## LiN₂Ni₂Sr (Amm2)
r2SCAN+rVV10 results
transport spin polarisation Pt (negative for minority spin): 0.0 %
root-mean-square Fermi speed ⟨v_F²⟩^(1/2): 6.44 10⁵ m/s
smallest principal plasma frequency: 1.07 eV
ρλ product: 12.4 10⁻¹⁶ Ω m²
resistivity–mean free path product along the most favorable axis: 4.3 10⁻¹⁶ Ω m²
resistivity scaling figure of merit ρ0 × λ (worst axis): 271.6 10⁻¹⁶ Ω m²

## Al₁₁Mn₂W₂ (P1̄)
r²SCAN results
transport spin polarisation Pt (negative for minority spin): 0.0 %
smallest principal plasma frequency: 1.14 eV
largest principal plasma frequency: 2.42 eV
ρλ product: 59.5 10⁻¹⁶ Ω m²
resistivity–mean free path product along the most favorable axis: 35.4 10⁻¹⁶ Ω m²
resistivity scaling figure of merit ρ0 × λ (worst axis): 107.8 10⁻¹⁶ Ω m²

## B₂ReSc (Pnma)
GGA-PBE results
transport spin polarisation Pt (negative for minority spin): 0.0 %

## Ta₂Te (P4/mmm)
r2SCAN+D4 results
transport spin polarisation Pt (negative for minority spin): 0.0 %
root-mean-square Fermi speed ⟨v_F²⟩^(1/2): 4.48 10⁵ m/s
smallest principal plasma frequency: 0.80 eV
largest principal plasma frequency: 4.09 eV
ρλ product: 21.4 10⁻¹⁶ Ω m²
resistivity–mean free path product along the most favorable axis: 14.7 10⁻¹⁶ Ω m²

## Pa14Ni8Cu42Al (P-6)
r²SCAN results
transport spin polarisation Pt (negative for minority spin): 0.0 %
smallest principal plasma frequency: 0.88 eV
largest principal plasma frequency: 0.98 eV
ρλ product: 52.0 10⁻¹⁶ Ω m²
resistivity–mean free path product along the most favorable axis: 47.2 10⁻¹⁶ Ω m²
resistivity scaling figure of merit ρ0 × λ (worst axis): 54.7 10⁻¹⁶ Ω m²

## MnCuAs2 (P-3m1)
r²SCAN results
transport spin polarisation Pt (negative for minority spin): 0.0 %
smallest principal plasma frequency: 4.13 eV
largest principal plasma frequency: 5.10 eV
ρλ product: 14.2 10⁻¹⁶ Ω m²
resistivity–mean free path product along the most favorable axis: 12.6 10⁻¹⁶ Ω m²
resistivity scaling figure of merit ρ0 × λ (worst axis): 19.0 10⁻¹⁶ Ω m²

## CdPtTh (Pnma)
r²SCAN results
transport spin polarisation Pt (negative for minority spin): 0.0 %
smallest principal plasma frequency: 2.48 eV
largest principal plasma frequency: 4.43 eV
ρλ product: 19.2 10⁻¹⁶ Ω m²
resistivity–mean free path product along the most favorable axis: 12.6 10⁻¹⁶ Ω m²
resistivity scaling figure of merit ρ0 × λ (worst axis): 32.2 10⁻¹⁶ Ω m²

## Al₂CuTi (P4/mmm)
r²SCAN results
transport spin polarisation Pt (negative for minority spin): 0.0 %
smallest principal plasma frequency: 4.30 eV
largest principal plasma frequency: 5.19 eV
average resistivity–mean free path product: 13.2 10⁻¹⁶ Ω m²
resistivity–mean free path product along the most favorable axis: 10.0 10⁻¹⁶ Ω m²
resistivity scaling figure of merit ρ0 × λ (worst axis): 15.6 10⁻¹⁶ Ω m²

## CaGa₆Sr (Pmm2)
r2SCAN+rVV10 results
transport spin polarisation Pt (negative for minority spin): 0.0 %
root-mean-square Fermi speed ⟨v_F²⟩^(1/2): 6.76 10⁵ m/s
smallest principal plasma frequency: 1.75 eV
ρλ product: 24.6 10⁻¹⁶ Ω m²
resistivity–mean free path product along the most favorable axis: 16.0 10⁻¹⁶ Ω m²
resistivity scaling figure of merit ρ0 × λ (worst axis): 92.9 10⁻¹⁶ Ω m²

## Nb3P2Te2 (R-3m)
r2SCAN+rVV10 results
transport spin polarisation Pt (negative for minority spin): 0.0 %
root-mean-square Fermi speed ⟨v_F²⟩^(1/2): 4.25 10⁵ m/s
smallest principal plasma frequency: 1.27 eV
ρλ product: 24.3 10⁻¹⁶ Ω m²
resistivity–mean free path product along the most favorable axis: 17.6 10⁻¹⁶ Ω m²
resistivity scaling figure of merit ρ0 × λ (worst axis): 97.2 10⁻¹⁶ Ω m²

## GaSb₃Ti₂ (P4̄m2)
r²SCAN results
transport spin polarisation Pt (negative for minority spin): 0.0 %
smallest principal plasma frequency: 1.72 eV
largest principal plasma frequency: 4.17 eV
ρλ product: 20.5 10⁻¹⁶ Ω m²
resistivity–mean free path product along the most favorable axis: 14.9 10⁻¹⁶ Ω m²
resistivity scaling figure of merit ρ0 × λ (worst axis): 82.6 10⁻¹⁶ Ω m²

## Ga₃Nb₃Ti₂ (I4/m)
r²SCAN results
transport spin polarisation Pt (negative for minority spin): 0.0 %

## PrPt2B2C (I4/mmm)
r2SCAN+rVV10 results
transport spin polarisation Pt (negative for minority spin): 0.0 %
root-mean-square Fermi speed ⟨v_F²⟩^(1/2): 6.28 10⁵ m/s
smallest principal plasma frequency: 5.06 eV
ρλ product: 12.8 10⁻¹⁶ Ω m²
resistivity–mean free path product along the most favorable axis: 11.7 10⁻¹⁶ Ω m²
resistivity scaling figure of merit ρ0 × λ (worst axis): 13.5 10⁻¹⁶ Ω m²

## Ag₂CaSi₂ (I4/mmm)
r²SCAN results
transport spin polarisation Pt (negative for minority spin): 0.0 %

## Cu₄Ga₃Nb₆ (C2/m)
r²SCAN results
transport spin polarisation Pt (negative for minority spin): 0.0 %
smallest principal plasma frequency: 2.50 eV
largest principal plasma frequency: 2.94 eV
ρλ product: 20.0 10⁻¹⁶ Ω m²
resistivity–mean free path product along the most favorable axis: 17.1 10⁻¹⁶ Ω m²
resistivity scaling figure of merit ρ0 × λ (worst axis): 23.0 10⁻¹⁶ Ω m²

## CuO₂Ru (R3̄m)
r²SCAN results
transport spin polarisation Pt (negative for minority spin): -100 %
smallest principal plasma frequency: 0.98 eV
largest principal plasma frequency: 3.29 eV
ρλ product: 21.6 10⁻¹⁶ Ω m²
resistivity–mean free path product along the most favorable axis: 15.0 10⁻¹⁶ Ω m²
resistivity scaling figure of merit ρ0 × λ (worst axis): 177.1 10⁻¹⁶ Ω m²

## BNNb₂ (Cmcm)
r²SCAN results
transport spin polarisation Pt (negative for minority spin): 0.0 %
smallest principal plasma frequency: 3.06 eV
largest principal plasma frequency: 5.58 eV
ρλ product: 14.8 10⁻¹⁶ Ω m²
resistivity–mean free path product along the most favorable axis: 11.3 10⁻¹⁶ Ω m²
resistivity scaling figure of merit ρ0 × λ (worst axis): 28.3 10⁻¹⁶ Ω m²

## Ba3MnN3 (P63/m)
r2SCAN+rVV10 results
transport spin polarisation Pt (negative for minority spin): 0.0 %
root-mean-square Fermi speed ⟨v_F²⟩^(1/2): 2.65 10⁵ m/s
smallest principal plasma frequency: 0.35 eV
ρλ product: 52.0 10⁻¹⁶ Ω m²
resistivity–mean free path product along the most favorable axis: 18.1 10⁻¹⁶ Ω m²
resistivity scaling figure of merit ρ0 × λ (worst axis): 848.5 10⁻¹⁶ Ω m²

## α-SV₃
r2SCAN+rVV10 results
transport spin polarisation Pt (negative for minority spin): 0.0 %
root-mean-square Fermi speed ⟨v_F²⟩^(1/2): 1.53 10⁵ m/s
smallest principal plasma frequency: 1.70 eV
ρλ product: 21.4 10⁻¹⁶ Ω m²
resistivity–mean free path product along the most favorable axis: 15.4 10⁻¹⁶ Ω m²
resistivity scaling figure of merit ρ0 × λ (worst axis): 26.5 10⁻¹⁶ Ω m²

## Ni4B3 (C2/c)
r²SCAN results
transport spin polarisation Pt (negative for minority spin): 0.0 %
smallest principal plasma frequency: 2.70 eV
largest principal plasma frequency: 3.26 eV
ρλ product: 16.5 10⁻¹⁶ Ω m²
resistivity–mean free path product along the most favorable axis: 14.8 10⁻¹⁶ Ω m²
resistivity scaling figure of merit ρ0 × λ (worst axis): 19.4 10⁻¹⁶ Ω m²

## TeZr₃ (I4̄)
GGA-PBEsol results
transport spin polarisation Pt (negative for minority spin): 0.0 %

## Ni₂SbTe₂ (P3̄m1)
r2SCAN+rVV10 results
transport spin polarisation Pt (negative for minority spin): 0.0 %
root-mean-square Fermi speed ⟨v_F²⟩^(1/2): 5.02 10⁵ m/s
smallest principal plasma frequency: 2.26 eV
ρλ product: 14.1 10⁻¹⁶ Ω m²
resistivity–mean free path product along the most favorable axis: 10.6 10⁻¹⁶ Ω m²
resistivity scaling figure of merit ρ0 × λ (worst axis): 42.3 10⁻¹⁶ Ω m²

## CoNbSi (Pnma)
r²SCAN results
transport spin polarisation Pt (negative for minority spin): 0.0 %
smallest principal plasma frequency: 1.28 eV
largest principal plasma frequency: 1.83 eV
ρλ product: 46.6 10⁻¹⁶ Ω m²
resistivity–mean free path product along the most favorable axis: 36.0 10⁻¹⁶ Ω m²
resistivity scaling figure of merit ρ0 × λ (worst axis): 66.1 10⁻¹⁶ Ω m²

## La2Zn5Pb (Cmcm)
r²SCAN results
transport spin polarisation Pt (negative for minority spin): 0.0 %
smallest principal plasma frequency: 1.85 eV
largest principal plasma frequency: 3.65 eV
ρλ product: 27.4 10⁻¹⁶ Ω m²
resistivity–mean free path product along the most favorable axis: 16.4 10⁻¹⁶ Ω m²
resistivity scaling figure of merit ρ0 × λ (worst axis): 53.2 10⁻¹⁶ Ω m²